Simulation summary

Calculations on the reaction Cu(hfac)(cod)* → Cu(cyclo[CH2CH2CHCHCH2CHCHCH])(hfac)* + H* on Al-terminated θ-CuAl2(001) precovered with 1.6 hfac per nm² (1.83 nm² cell, cod: 1,5-cyclooctadiene, hfac: hexafluoroacetylacetonate) with rev-vdW-DF2 (remark: the barrier may be far too high, as the path may not begin at the reactant's lowest pose; the surface itself rearranges; the layer rearranges into a higher form than its reference, and a lower one may exist; the barrier may be too low, as DFT didn't follow the whole path) yield a C-H bond length in the transition state (breaking bond) of 1.86 angstrom, a magnitude of the imaginary frequency at the transition state in the rigid-slab approximation of 437 cm⁻¹, a net QTAIM charge on the adsorbate in the transition state of -2.59 e and a ΔE_ZPE‡ for the forward reaction of -0.18 eV.
With r2SCAN+rVV10//rev-vdW-DF2, we obtain for C₂H₂* on Mo₃Si(110) (Si-terminated) with 11.8 N per nm² pre-adsorbed (surface cell area 1.35 nm²) (remark: the same calculation in rev-vdW-DF2 missed its lab check on clean surfaces; the surface itself rearranges; the layer rearranges into a higher form than its reference, and a lower one may exist; the layer has a lower arrangement that the search missed; may include a further rebuilding of the surface) an energy of adsorption (negative = exothermic) of -2.45 eV and a change in adsorption energy relative to the clean surface (positive = weaker binding) of -0.04 eV.
With r2SCAN molecular dynamics, we obtain for one impact of a neutral 25 eV Ne atom on Si(100)-(2×1), with one Br on each dimer atom (incident along the normal, on a line that passes 0.93 Å from Br 2.1 Å above the top and 0.70 Å from Si at the top, slab at 0 K, depths below the host's highest atom, negative above it) (remark: one trajectory, not a mean) a nearest-neighbor distance dNN of the projectile at 25.3 fs of 2.11 angstrom, a nearest-neighbor distance dNN of the projectile at 30.5 fs of 2.59 angstrom, a nearest-neighbor distance dNN of the projectile at 68.4 fs of 2.01 angstrom, a nearest-neighbor distance dNN of the projectile at 113.5 fs of 2.30 angstrom, a nearest-neighbor distance dNN of the projectile at 165.4 fs of 2.82 angstrom and a nearest-neighbor distance dNN of the projectile at 208.8 fs of 3.68 angstrom.
With r2SCAN+rVV10 on r2SCAN geometries, we obtain for (100) cleavage through a layer of substitutional Be on Cu sites in Cu [Fm3̄m, #225] (beryllium sheet concentration 3.92/nm², equivalent to 1 in every 4 primitive planar cells, neutral supercell, split at an interlayer distance of 1.79 Å) (remark: the same calculation in r2SCAN missed its lab check) a relaxed ΔW_sep per Be atom (bulk-to-surface E_seg, negative if embrittling) of 0.02 eV and a relative change in relaxed W_sep vs. the pure crystal of 0.2 %.